braunite Mn7SiO12; r2SCAN+U; E(lowest collinear) − E(noncollinear) 0.0 meV per magnetic atom; noncollinear stabilization energy with the crystal structure held fixed 0.0 meV per magnetic atom; energy gain of noncoplanar order over the lowest coplanar or collinear state 0.0 meV per magnetic atom; E(trial's own order) − E(lowest order found, collinear or not) 0.0 meV per magnetic atom; net magnetization per magnetic atom after relaxation of the spin directions 4.14 μB; net magnetization after relaxing the spin orientations 1.61 T
dolerophanite (copper(II) oxysulfate); r2SCAN meta-GGA; E(lowest collinear) − E(noncollinear) 0.0 meV per magnetic atom; noncollinear stabilization energy with the crystal structure held fixed 0.6 meV per magnetic atom; energy gain of noncoplanar order over the lowest coplanar or collinear state 0.0 meV per magnetic atom; E(trial's own order) − E(lowest order found, collinear or not) 0.0 meV per magnetic atom; net magnetization per magnetic atom after relaxation of the spin directions 0.00 μB; net magnetization after relaxing the spin orientations 0.00 T
hexagonal gadolinium indate; r2SCAN meta-GGA; E(lowest collinear) − E(noncollinear) 0.0 meV per magnetic atom; noncollinear stabilization energy with the crystal structure held fixed 0.0 meV per magnetic atom; energy gain of noncoplanar order over the lowest coplanar or collinear state 0.0 meV per magnetic atom; E(trial's own order) − E(lowest order found, collinear or not) 0.0 meV per magnetic atom; net magnetization per magnetic atom after relaxation of the spin directions 2.33 μB; net magnetization after relaxing the spin orientations 0.38 T
hexagonal Mn5Si3 (space group P63/mcm); r2SCAN meta-GGA; E(lowest collinear) − E(noncollinear) 0.0 meV per magnetic atom; noncollinear stabilization energy with the crystal structure held fixed 0.0 meV per magnetic atom; energy gain of noncoplanar order over the lowest coplanar or collinear state 0.0 meV per magnetic atom; E(trial's own order) − E(lowest order found, collinear or not) 0.0 meV per magnetic atom; net magnetization per magnetic atom after relaxation of the spin directions 2.80 μB; net magnetization after relaxing the spin orientations 1.62 T
BiMn2O5 (space group Pbam); r2SCAN meta-GGA; E(lowest collinear) − E(noncollinear) 0.0 meV per magnetic atom; noncollinear stabilization energy with the crystal structure held fixed 0.0 meV per magnetic atom; energy gain of noncoplanar order over the lowest coplanar or collinear state 0.0 meV per magnetic atom; E(trial's own order) − E(lowest order found, collinear or not) 0.0 meV per magnetic atom; net magnetization per magnetic atom after relaxation of the spin directions 0.00 μB; net magnetization after relaxing the spin orientations 0.00 T
FeIr7 (space group Fm-3m); r2SCAN meta-GGA; E(lowest collinear) − E(noncollinear) 0.0 meV per magnetic atom; noncollinear stabilization energy with the crystal structure held fixed 10.3 meV per magnetic atom; energy gain of noncoplanar order over the lowest coplanar or collinear state 0.0 meV per magnetic atom; E(trial's own order) − E(lowest order found, collinear or not) 17.5 meV per magnetic atom; net magnetization per magnetic atom after relaxation of the spin directions 0.00 μB; net magnetization after relaxing the spin orientations 0.00 T
tetragonal copper(II) chromite (space group I41/amd); r2SCAN+U; E(lowest collinear) − E(noncollinear) 5.7 meV per magnetic atom; noncollinear stabilization energy with the crystal structure held fixed 4.2 meV per magnetic atom; energy gain of noncoplanar order over the lowest coplanar or collinear state 0.0 meV per magnetic atom; E(trial's own order) − E(lowest order found, collinear or not) 5.7 meV per magnetic atom; ∠(Si, Sj) for the closest spins that are neither parallel nor antiparallel 112 degrees; net magnetization per magnetic atom after relaxation of the spin directions 0.79 μB
MnRh4Zn3 (space group Pmmm); r2SCAN meta-GGA; E(lowest collinear) − E(noncollinear) 0.0 meV per magnetic atom; noncollinear stabilization energy with the crystal structure held fixed 0.0 meV per magnetic atom; energy gain of noncoplanar order over the lowest coplanar or collinear state 0.0 meV per magnetic atom; E(trial's own order) − E(lowest order found, collinear or not) 0.0 meV per magnetic atom; net magnetization per magnetic atom after relaxation of the spin directions 4.02 μB; net magnetization after relaxing the spin orientations 0.44 T